Calculated properties

We ran MACE-MPA-0 (machine-learned potential) on AlNi2Cu5 in C2/m (remark: without LO-TO splitting) and found that its top zone-centre optical mode is 294 cm^-1.
When NbMoInC in P-3m1 is calculated with PBEsol (remark: without LO-TO splitting), the top zone-centre optical mode is 662 cm^-1.
When Sr6Pt2Au in P-31m is calculated with PET-MAD-S 1.6 (machine-learned potential) (remark: without LO-TO splitting), the top zone-centre optical mode is 141 cm^-1.
We ran PET-OMat-S (machine-learned potential) on TiVCr2N4 in Pmmm (remark: without LO-TO splitting) and found that its top zone-centre optical mode is 585 cm^-1.
When ZnSiO3 (zinc metasilicate) in R3c is calculated with PBEsol (remark: without LO-TO splitting), the top zone-centre optical mode is 813 cm^-1.
We ran GFN1-xTB (tight binding) on GaAl5P5N in P3m1 (remark: without LO-TO splitting) and found that its top zone-centre optical mode is 445 cm^-1.
We ran PBEsol on MgNb2Pt4Zn in R-3m (remark: without LO-TO splitting) and found that its top zone-centre optical mode is 355 cm^-1.
When a sheet of CdBr2 (cadmium bromide) (+1% uniaxial strain in its plane, at right angles to a shortest lattice vector) is calculated with MACE-MPA-0+D3(BJ) (machine-learned potential) (remark: without LO-TO splitting), the top zone-centre optical mode is 174 cm^-1.
We ran MACE-MPA-0 (machine-learned potential) on W2CoPt in Pmmm (remark: without LO-TO splitting) and found that its top zone-centre optical mode is 199 cm^-1.
We ran PBEsol on Fe14AlPb in Cmmm (remark: without LO-TO splitting) and found that its top zone-centre optical mode is 373 cm^-1.
We ran PBEsol on CmPt2 in Fd-3m (remark: without LO-TO splitting) and found that its top zone-centre optical mode is 231 cm^-1.
We ran EAM (force field) on MoAu3Ni in C2/c (remark: without LO-TO splitting) and found that its top zone-centre optical mode is 163 cm^-1.